Computed values

Task: estimate the r2SCAN result for a S dopant on an O site (S_O) in monoclinic ZrO2 [P21/c] (3-coordinate O site, mean O–Zr bond length 2.09 Å, spin-only moments 1 μB (charge +5) and 0 μB (charge +4), charge +4 in a higher-lying local minimum) (remark: it has rearranged away from the named sites; one charge is never the lowest (negative U); an unsure charge correction; one charge would lose its carrier to a band).
Answer: mass-weighted displacement ΔQ between the charge states (+5/+4) 2.19 amu^½ Å and largest displacement of an atom between the charge states (+5/+4) 0.13 Å

Q: What does DD-r2SCAN give for a Hg dopant on a Ga site (Hg_Ga) in wurtzite GaN [P63mc] (spin state with total moment 1 μB for defect charge 0 and 0 μB for defect charge -1)?
A: The mass-weighted displacement ΔQ between the charge states (0/-1) is 2.07 amu^½ Å and the largest displacement of an atom between the charge states (0/-1) is 0.12 Å.

Task: estimate the DD-r2SCAN result for a W dopant on a Si site (W_Si) in 4H-SiC (Si(k) site, total magnetization 1 μ_B (q = +1) and 2 μ_B (q = 0)).
Answer: mass-weighted displacement ΔQ between the charge states (+1/0) 0.70 amu^½ Å and largest displacement of an atom between the charge states (+1/0) 0.05 Å

Task: estimate the HISS result for a H–Sr defect pair (H_i–Sr_Hf) in m-HfO2 (spin state with total moment 1 μB for defect charge 0 and 0 μB for defect charge -1) (remark: one charge is never the lowest (negative U)).
Answer: mass-weighted displacement ΔQ between the charge states (0/-1) 3.53 amu^½ Å and largest displacement of an atom between the charge states (0/-1) 0.23 Å

Q: What does HSE06 give for a vacancy–Ge defect pair (V_N–Ge_Si) in beta-Si3N4 (3-coordinate N site, mean N–Si bond length 1.74 Å, spin-only moments 1 μB (charge -2) and 0 μB (charge -3), charge -3 in a higher-lying local minimum)?
A: The mass-weighted displacement ΔQ between the charge states (-2/-3) is 2.31 amu^½ Å and the largest displacement of an atom between the charge states (-2/-3) is 0.23 Å.

Q: What does HISS give for a Hg dopant on a Si site (Hg_Si) in alpha-quartz SiO2 [P3221] (N↑ − N↓ equivalent to 0 μB at q = 0 and 1 μB at q = -1, higher-lying local minimum at q = -1)?
A: The mass-weighted displacement ΔQ between the charge states (0/-1) is 17.53 amu^½ Å and the largest displacement of an atom between the charge states (0/-1) is 1.51 Å.

Task: estimate the HSE06 result for Ni on a lattice site (Ni_Si) in diamond cubic Si (spin state with total moment 0 μB for defect charge 0 and 1 μB for defect charge -1) (remark: the spin is unsure).
Answer: mass-weighted displacement ΔQ between the charge states (0/-1) 2.68 amu^½ Å and largest displacement of an atom between the charge states (0/-1) 0.17 Å

Task: estimate the r2SCAN result for the La vacancy (V_La) in hexagonal La2O3 (spin state with total moment 1 μB for defect charge -2 and 0 μB for defect charge -3) (remark: one charge is never the lowest (negative U)).
Answer: mass-weighted displacement ΔQ between the charge states (-2/-3) 3.54 amu^½ Å and largest displacement of an atom between the charge states (-2/-3) 0.25 Å